DFT results

1. In3GaTe4 (space group R3m): r²SCAN+D3(BJ) volume 35 Å³ per atom
2. orthorhombic Al$_{2}$La$_{2}$Y (space group Cmmm): rVV10 density of states within about 0.2 eV of the Fermi level 1.472 states/eV per atom
3. tetragonal ordered NaMgAs$_{0.5}$Sb$_{0.5}$ (space group P4mm): N12 energy of formation -0.4 eV per atom
4. Ga2Al2As3Sb (space group Cmm2): PBEsol bulk modulus 65 GPa